DFT results

TaSi2 [P6222], Fe migration by the vacancy mechanism, on Ta's site, paired with a vacancy of Ta
functional: r²SCAN
Bader charge of Fe (in the lowest state): 0.14 e
magnetic moment of Fe (in the lowest state): 1.76 μB
relaxation volume (in the lowest state): -11.4 Å³
shortest Fe-Si distance (in the lowest state): 2.51 Å
shortest Fe-Ta distance (in the lowest state): 3.20 Å

Ta2C [P-3m1], Fe migration by the interstitial mechanism
functional: r²SCAN
Bader charge of Fe (in the lowest state): -1.34 e
magnetic moment of Fe (in the lowest state): 1.78 μB
relaxation volume (in the lowest state): 15.0 Å³
shortest Fe-Ta distance (in the lowest state): 2.33 Å
shortest Fe-C distance (in the lowest state): 2.48 Å